First-principles data

Within PBEsol, Y3Au3Ag3InGa2 [Imm2, #44] is found to have an average volume per atom of 19 Å^3/atom.
Within rMS-RPBEl, Ag3InTiSe4 [P-43m, #215] is found to have an average volume per atom of 29 Å^3/atom.
Within r2SCAN, Hf3Ti3AlIn [Pmm2] is found to have an average volume per atom of 19 Å^3/atom.
Within r2SCAN, HfZr3Ta2W2Si4 [Pm, #6] is found to have an average volume per atom of 17 Å^3/atom.
Tl2SnF2Br3Cl [Cm, #8] was studied in rev-vdW-DF2, where its average volume per atom equals 27 Å^3/atom.
Within PBEsol, Zr2Zn3 [P4/mbm, #127] is found to have an average volume per atom of 17 Å^3/atom.
YFeF6 [Fm-3m, #225] was studied in PBEsol, where its average volume per atom equals 17 Å^3/atom.
Pb2Sn2HgS5 [Cm, #8] was studied in PBEsol, where its average volume per atom equals 25 Å^3/atom.
Ga4Se3Te3 [Cm] was studied in PBEsol, where its average volume per atom equals 28 Å^3/atom.
Zr2Ti2Al3 [Cmmm, #65] was studied in PBEsol, where its average volume per atom equals 18 Å^3/atom.
Within r2SCAN, Pt2SnBi [P-6m2, #187] is found to have an average volume per atom of 22 Å^3/atom.
Y2ScInN [P4/mmm, #123] was studied in r2SCAN, where its average volume per atom equals 21 Å^3/atom.
Zr4PtCu [I422, #97] was studied in EAM (force field), where its average volume per atom equals 20 Å^3/atom.
Within PET-OMAD-S (machine-learned potential), Pd4Mg3Al [Im-3m, #229] is found to have an average volume per atom of 15 Å^3/atom.
Co3NiCu2 [Pm, #6] was studied in MACE-MPA-0 (machine-learned potential), where its average volume per atom equals 11 Å^3/atom.
Within r2SCANh, GaAl2NP2 [Imm2, #44] is found to have an average volume per atom of 17 Å^3/atom.